Calculations on LiHg<sub>2</sub>BSe<sub>4</sub> in I-4 (+1.5% biaxial strain in the (001) plane) with PBEsol (remark: doubtful) yield an average electronic part of the relative permittivity of 9.893 and an orientationally averaged refractive index in the long-wavelength limit of 3.145.
With PBEsol, we obtain for Pb<sub>3</sub>Zn<sub>3</sub>Se<sub>5</sub>Te in P3m1 (remark: doubtful) an average electronic part of the relative permittivity of 9.221 and an orientationally averaged refractive index in the long-wavelength limit of 3.037.